* a-InGaZnO$_4$ at a low density of 5.53 g/cm³, O atom (bonded to 2 In and 2 Ga at 1.86 to 2.39 Å), no defects, quench #6: LAK on r²SCAN geometries (remark: such values missed their lab check; a learned potential made the glass) quadrupole coupling C_Q of ¹⁷O -3.19 MHz